CaCl2 (P42/mnm), (101) surface, ending in Cl over Ca
functional: r2SCAN+rVV10
surface energy: 0.4 J/m2